With r2SCAN, we obtain for orthorhombic Sc3Pt [Pnma] a number of electrons in occupied 3d states per Sc atom of 1.8, an occupied Sc 3d band centre relative to EF of -1.56 eV, a number of electrons in occupied 5d states per Pt atom of 8.9 and an occupied Pt 5d band centre relative to EF of -3.99 eV.
With r2SCAN, we obtain for Zr3S4 [Cmmm] a 4d-projected local density of states at the Fermi level per eV per zirconium atom of 0.92 and a 3p-projected local density of states at the Fermi level per eV per sulfur atom of 0.096.
With r2SCAN+rVV10, we obtain for monoclinic Na2CeScSe4 [P2/m] a Vzz(Sc) of 0.67 ×10²¹ V/m², an asymmetry parameter of the electric field gradient at Sc of 0.88, an absolute value of eQV_zz/h at the scandium nucleus of 3.57 MHz and a max. NQR freq. (Sc) of 0.701 MHz.
With r2SCAN+rVV10, we obtain for GdAuS2 [R-3m] a convex hull distance ΔE_hull of 112 meV per atom, a cohesive energy of 4.98 eV per atom, a crystal density of 6.42 g/cm³ and a formation energy E_f calculated with spin–orbit coupling (SOC) of -1.399 eV per atom.
With HSE06, we obtain for triclinic C22H18CuN10O14S4 [P-1] a calculated smallest valence-to-conduction band separation at the same k-point of 2.58 eV.
With r2SCAN, we obtain for tetragonal MgTi2W [P4/mmm] a Fermi-level DOS including spin-orbit effects of 0.90 per eV per atom and a cohesive energy with SOC of 4.58 eV per atom.
With r2SCAN+rVV10 shifted to the HSE06 gap, we obtain for monoclinic C5H4O2N2 [P21] a n(0) of 1.76, a high-frequency dielectric constant of 3.09, an index of refraction at 589 nm of 1.80, a long-wavelength Δn of 0.419, a birefringence value (Δn) at λ = 589 nm of 0.457 and an Abbe number of 27.
With r2SCAN, we obtain for ScHfW4 [F-43m] (remark: metallic, and in good metals electrons carry most of the heat) an electronic part of the thermal conductivity at 300 K derived from the electrical resistivity via the W–F law of 40 W/(m K), a bulk modulus divided by modulus of rigidity of 2.53, a longitudinal elastic wave velocity (vl) of 4.71 km s⁻¹, a shear wave velocity of 2.40 km s⁻¹, a Debye-averaged speed of sound of 2.69 km s⁻¹, a Debye characteristic temperature of 304 K and a lower limit of lattice thermal conductivity of 0.76 W/(m K).
With r2SCAN, we obtain for NbNiAs [Pnma] an electronic density of states at the Fermi level N(EF) of 0.15 per eV per atom.
With r2SCAN, we obtain for rhombohedral MgScSe2 [R-3m] a perceptual lightness L* of 43, a CIELAB red-green coordinate a* of 0.00, a b* of -12 and a C* of 12.
With r2SCAN, we obtain for monoclinic KThF5 [C2/c] a hole effective mass along [001] of 4.4 mₑ, a m*h,b of 8.3 mₑ and an effective hole mass mh along the reciprocal axis a* of 17 mₑ.
With r2SCAN+U, we obtain for Cr2SiO4 [Fddd] a separation of the two highest valence bands in the VBM spin channel of 0.00 eV.
With r2SCAN+rVV10 shifted to the HSE06 gap, we obtain for rhombohedral Pb2YUS6 [R3] a RI at 589 nm (polarization ⊥ c) of 3.01 and an index of refraction for c-polarized light (589 nm) of 2.87.
Calculations on Na5TeO6 [C2/m] with r2SCAN yield a total spin magnetic moment with spin-orbit coupling of 1.00 μB per formula unit.
Calculations on CoAl2TeO8 [Cmmm] with r2SCAN+U yield a formation energy of -2.04 eV per atom.
With r2SCAN with spin–orbit coupling, we obtain for tetragonal Tl3Zn2F7 [I4/mmm] a valence-band spin splitting of 0.00 meV, a valence-band spin-splitting constant of 0.00 eV Å, an energy separation of the spin-split conduction bands of 0.00 meV and a k-linear conduction-band spin-splitting coefficient of 0.00 eV Å.